First-principles data

We ran DFT-HSE06 on Pd substituting for Ni (next to 10 Ni and 2 Rh) in RhNi7 [Fm-3m] (1 in 28) (remark: doubtful: the cells may be in different spin or electronic states, so their differences needn't come from the stated change) and found that its density of states within about 0.4 eV of the Fermi level is 0.335 states/eV per atom, its spin polarisation near the Fermi level is -31.03 %, its net spin moment of the cell is 28.33 μB and its largest spin moment on one atom is 1.141 μB.